First-principles data

crystal; symmetry; theory; ΔHf [eV per atom]
Pb5CdS3Te3; P3m1; vdW-DF; -0.58
YFe2Ge2; I4/mmm, no. 139; r2SCAN+rVV10; -0.50
Fr2NaLiSe2; P-4m2, no. 115; PET-MAD-S 1.6 (machine-learned potential); -1.25
Er2CCl2; P-3m1, no. 164; rVV10; -1.66